WC gives a (001) slab of Sr3Ca4 (#139) (15.1 Å thick) an average DOS within approximately ±0.2 eV of the Fermi level of 1.081 states/eV per atom.